DFT results

bare monoclinic HfO2(001), Cl atom (bonded to Si, and to Hf of the surface) of intact adsorbed SiMe3Cl, coverage 0.95 per nm² | r2SCAN ΔSCF on r2SCAN+rVV10 geometries (remark: not checked against measurements; the surface is metastable, as it has a lower form; at best metastable, as a reacted form is lower; a bond of the surface opens) | shift in chlorine 2p3/2 binding energy from that of chlorine bonded to silicon in trimethylchlorosilane (TMCS) vapor: 1.01 eV | initial-state part of the Cl 2p3/2 shift (relative to Cl bonded to Si in gaseous SiMe3Cl): 2.47 eV | final-state (screening) part of the Cl 2p3/2 shift (relative to Cl bonded to Si in gaseous SiMe3Cl): -1.46 eV
bare Ir(111) surface, Cl atom (bonded to Nb) of intact adsorbed NbCl5, adsorbed at an areal density of 0.98/nm² | r2SCAN ΔSCF on r2SCAN+rVV10 geometries (remark: not checked against measurements; a charge-transfer final state, so the main line may lie higher) | ΔE<sub>B</sub>(Cl 2p3/2) + Φ(adsorbate-free surface), relative to the average over 5 Cl bonded to Nb in gaseous NbCl<sub>5</sub>: -2.62 eV | final-state (screening) part of the Cl 2p3/2 shift (relative to Cl bonded to Nb in gaseous NbCl5, a mean over 5 such atoms, after adding the adsorbate-free surface's work function): -1.96 eV
bare β-Si<sub>3</sub>N<sub>4</sub> (0001) surface, Cl atom (bonded to Si, and to Si of the surface; Cl-Si 2.18 Å, Cl-surface Si 2.19 Å; one of 2 alike) of intact adsorbed Si2Cl6, adsorbed at an areal density of 0.67/nm² | HSE06 ΔSCF on r2SCAN+rVV10 geometries (remark: not checked against measurements; the surface is metastable, as it has a lower form; partly dissociated, with a bond stretched by over 18%; at best metastable, as a reacted form is lower) | chemical shift ΔE<sub>b</sub> of the chlorine 2p3/2 binding energy relative to chlorine bonded to silicon in Si<sub>2</sub>Cl<sub>6</sub> vapour: -0.50 eV
α-cristobalite SiO2(101) with 4.9 OCH3 per nm², Cl atom (bonded to C of the surface) of reacted SiCl4 (split into Cl3Si (on O) and CH3Cl (with CH3 from the slab, with no bond to the surface)), coverage 0.61 per nm² | PBEsol ΔSCF on r2SCAN+rVV10 geometries (remark: not checked against measurements; other products may be lower) | chemical shift ΔE<sub>b</sub> of the chlorine 2p3/2 binding energy relative to chlorine bonded to silicon in SiCl<sub>4</sub> vapour: -2.10 eV
bare Rh(111) surface, Cl atom (in Cl3W; bonded to W, and to 2 Rh of the surface) of the adsorbed product of the step WCl4* → WCl3* + Cl* (earlier: WCl5 dissociates at its bond to Cl), adsorbed at an areal density of 1.01/nm² | RPBE ΔSCF on r2SCAN+rVV10 geometries (remark: not checked against measurements; the product may have lower forms) | Cl 2p3/2 BE shift (after adding the work function of the surface without adsorbates, reference: Cl attached to H in HCl vapor): -3.52 eV
bare θ-TaN(0001), ending in Ta, Cl atom (bonded to 3 Ta of the surface) of reacted SiMe3Cl (split into C2H6Si (on Ta), CH3 (on Ta) and Cl (on Ta)), coverage 1.12 per nm² | PBEsol ΔSCF on r2SCAN+rVV10 geometries (remark: not checked against measurements; the surface is metastable, as it has a lower form; other products may be lower) | core-level Cl 2p3/2 binding-energy shift (relative to Cl bonded to Si in gaseous SiMe3Cl, after adding the adsorbate-free surface's work function): -0.34 eV
Si-terminated bare CoSi<sub>2</sub>(111) surface (outermost trilayer Si-Co-Si), Cl atom (bonded to W, and to Si of the surface; one of 3 alike) of intact adsorbed WCl5, adsorbed at an areal density of 0.91/nm² | r2SCAN ΔSCF on r2SCAN+rVV10 geometries (remark: not checked against measurements; may be in another magnetic state; at best metastable, as a reacted form is lower) | Cl 2p3/2 BE shift (after adding the work function of the surface without adsorbates, reference: Cl attached to H in HCl vapor): -3.50 eV | Cl 2p3/2 BE shift, initial-state part (adsorbate-free surface WF added, reference: Cl bonded to H in gas-phase HCl): 1.17 eV | electronic relaxation part of the work-function-corrected chlorine 2p3/2 XPS shift vs. Cl attached to H in HCl vapour (Φ of the adsorbate-free surface added): -4.67 eV
pristine (-111) facet of m-ZrO<sub>2</sub>, Cl atom (bonded to 2 Zr of the surface) of the adsorbed product of the step TiCl3* → TiCl2* + Cl* (earlier: TiCl4 dissociates at its bond to Cl), adsorbed at an areal density of 0.75/nm² | HSE06 ΔSCF on r2SCAN+rVV10 geometries (remark: not checked against measurements; the product may have lower forms) | chemical shift ΔE<sub>b</sub> of the chlorine 2p3/2 binding energy relative to chlorine bonded to titanium in TiCl<sub>4</sub> vapour: -2.86 eV
bare α-Al2O3(1-102), Cl atom (bonded to Hf) of intact adsorbed HfCl4, coverage 0.82 per nm² | HSE06 ΔSCF on r2SCAN+rVV10 geometries (remark: not checked against measurements) | chemical shift ΔE<sub>b</sub> of the chlorine 2p3/2 binding energy relative to chlorine bonded to hafnium in HfCl<sub>4</sub> vapour: -2.70 eV
bare Au(111) surface, Cl atom (bonded to 3 Au of the surface) of the adsorbed product of the step MoO2Cl2 → MoO2Cl* + Cl*, adsorbed at an areal density of 0.86/nm² | RPBE ΔSCF on r2SCAN+rVV10 geometries (remark: not checked against measurements; the real surface's full reconstruction is left out; the product may have lower forms) | Cl 2p3/2 BE shift (after adding the work function of the surface without adsorbates, reference: Cl attached to Mo in MoO<sub>2</sub>Cl<sub>2</sub> vapor): -3.89 eV
bare Cu(110) surface, Cl atom (bonded to 2 Cu of the surface) of the adsorbed product of the step MoO2Cl2 → MoO2Cl* + Cl*, adsorbed at an areal density of 0.93/nm² | r2SCAN ΔSCF on r2SCAN+rVV10 geometries (remark: not checked against measurements; not fully relaxed in its magnetic state; the product may have lower forms) | Cl 2p3/2 BE shift (after adding the work function of the surface without adsorbates, reference: Cl attached to Mo in MoO<sub>2</sub>Cl<sub>2</sub> vapor): -4.02 eV | Cl 2p3/2 BE shift, initial-state part (adsorbate-free surface WF added, reference: Cl bonded to Mo in gas-phase MoO<sub>2</sub>Cl<sub>2</sub>): -1.45 eV | electronic relaxation part of the work-function-corrected chlorine 2p3/2 XPS shift vs. Cl attached to Mo in MoO<sub>2</sub>Cl<sub>2</sub> vapour (Φ of the adsorbate-free surface added): -2.57 eV
hydroxylated wurtzite ZnO(0001) surface with 5.6 OH per nm² in bridge sites, Cl atom (in Cl4Ta; bonded to Ta; Cl-Ta 2.42 Å) of reacted TaCl5 (split into Cl4Ta (on O and Zn) and Cl (on Zn)), adsorbed at an areal density of 0.92/nm² | PBEsol ΔSCF on r2SCAN+rVV10 geometries (remark: not checked against measurements; the slab has an unscreened polarization field; other products may be lower) | E<sub>B</sub>(Cl 2p3/2) minus mean E<sub>B</sub> of the 5 Cl bonded to Ta in gaseous TaCl<sub>5</sub>: -4.68 eV
bare MgO(100), Cl atom (in Cl3Si; bonded to Si; Cl-Si 2.03 Å; one of 2 alike) of the adsorbed product of the step Si2Cl6 → SiCl3* + SiCl3* (SiCl3 = trichlorosilyl), coverage 0.71 per nm² | PBEsol ΔSCF on r2SCAN+rVV10 geometries (remark: not checked against measurements; the product may have lower forms) | chemical shift ΔE<sub>b</sub> of the chlorine 2p3/2 binding energy relative to chlorine bonded to silicon in Si<sub>2</sub>Cl<sub>6</sub> vapour: -1.52 eV
bare Co(0001), Cl atom (bonded to 3 Co of the surface) of the adsorbed product of the step WCl5 → WCl4* + Cl*, coverage 1.19 per nm² | r2SCAN ΔSCF on r2SCAN+rVV10 geometries (remark: not checked against measurements; the program warned about the relaxation's electronic state; the product may have lower forms) | Cl 2p3/2 BE shift (after adding the work function of the surface without adsorbates, reference: Cl attached to H in HCl vapor): -3.81 eV | Cl 2p3/2 BE shift, initial-state part (adsorbate-free surface WF added, reference: Cl bonded to H in gas-phase HCl): 0.55 eV | electronic relaxation part of the work-function-corrected chlorine 2p3/2 XPS shift vs. Cl attached to H in HCl vapour (Φ of the adsorbate-free surface added): -4.36 eV
bare W(110) surface, Cl atom (in Cl3Ti; bonded to Ti) of the adsorbed product of the step TiCl4 → TiCl3* + Cl*, adsorbed at an areal density of 0.88/nm² | RPBE ΔSCF on r2SCAN+rVV10 geometries (remark: not checked against measurements; the product may have lower forms) | Cl 2p3/2 BE shift (after adding the work function of the surface without adsorbates, reference: Cl attached to Ti in TiCl<sub>4</sub> vapor): -2.88 eV
bare Ge(100) p(2×2) surface with tilted dimers, Cl atom (bonded to Si; Cl-Si 2.04 Å; one of 4 alike) of intact adsorbed Si2Cl6, adsorbed at an areal density of 0.78/nm² | r2SCAN ΔSCF on r2SCAN+rVV10 geometries (remark: not checked against measurements; at best metastable, as a reacted form is lower) | chemical shift ΔE<sub>b</sub> of the chlorine 2p3/2 binding energy relative to chlorine bonded to silicon in Si<sub>2</sub>Cl<sub>6</sub> vapour: -2.17 eV | ΔBE_initial(Cl 2p3/2) vs. Cl bonded to Si in Si<sub>2</sub>Cl<sub>6</sub>(g): -0.59 eV | core-hole screening part of the Cl 2p3/2 CLS relative to Cl bonded to Si in an isolated Si<sub>2</sub>Cl<sub>6</sub> molecule: -1.58 eV
bare NiSi(010), in the setting Pnma, whose b is the shortest axis, Cl atom (in Cl4W; bonded to W) of reacted WCl5 (split into Cl4W (on Ni and Si) and Cl (on Si)), coverage 0.89 per nm² | RPBE ΔSCF on r2SCAN+rVV10 geometries (remark: not checked against measurements; the thin slab distorts; the surface is metastable, as it has a lower form; other products may be lower; a charge-transfer final state, so the main line may lie higher) | Cl 2p3/2 BE shift (after adding the work function of the surface without adsorbates, reference: Cl attached to H in HCl vapor): -4.44 eV
bare Mo(110) surface, Cl atom (bonded to Ta, and to Mo of the surface; one of 2 alike) of intact adsorbed TaCl5, adsorbed at an areal density of 0.89/nm² | PBEsol ΔSCF on r2SCAN+rVV10 geometries (remark: not checked against measurements; at best metastable, as a reacted form is lower) | ΔE<sub>B</sub>(Cl 2p3/2) + Φ(adsorbate-free surface), relative to the average over 5 Cl bonded to Ta in gaseous TaCl<sub>5</sub>: -2.29 eV
AlN(10-10), with one F on each top Al and one H on each top N, Cl atom (bonded to Al of the surface; accepting an H bond from N) of reacted BCl3 (split into BCl2F (with F from the slab, with no bond to the surface) and Cl (on Al)), adsorbed at an areal density of 1.08/nm² | PBEsol ΔSCF on r2SCAN+rVV10 geometries (remark: not checked against measurements; other products may be lower) | chemical shift ΔE<sub>b</sub> of the chlorine 2p3/2 binding energy relative to chlorine bonded to boron in BCl<sub>3</sub> vapour: -1.80 eV
bare Al(111) surface, Cl atom (in Cl4W; bonded to W, and to Al of the surface; one of 2 alike) of the adsorbed product of the step WCl5 → WCl4* + Cl*, adsorbed at an areal density of 0.91/nm² | r2SCAN ΔSCF on r2SCAN+rVV10 geometries (remark: not checked against measurements; the product may have lower forms) | Cl 2p3/2 BE shift (after adding the work function of the surface without adsorbates, reference: Cl attached to H in HCl vapor): -4.28 eV | Cl 2p3/2 BE shift, initial-state part (adsorbate-free surface WF added, reference: Cl bonded to H in gas-phase HCl): -0.30 eV | electronic relaxation part of the work-function-corrected chlorine 2p3/2 XPS shift vs. Cl attached to H in HCl vapour (Φ of the adsorbate-free surface added): -3.98 eV
hydroxylated (001) surface of anatase TiO<sub>2</sub> with 4.7 terminal OH groups per nm², Cl atom (in Cl3Ti; bonded to Ti, and to Ti of the surface) of the adsorbed product of the step O-H* + TiCl4 → O-TiCl3* + HCl, adsorbed at an areal density of 0.78/nm² | HSE06 ΔSCF on r2SCAN+rVV10 geometries (remark: not checked against measurements; the real surface's full reconstruction is left out; the product may have lower forms) | chemical shift ΔE<sub>b</sub> of the chlorine 2p3/2 binding energy relative to chlorine bonded to titanium in TiCl<sub>4</sub> vapour: -1.96 eV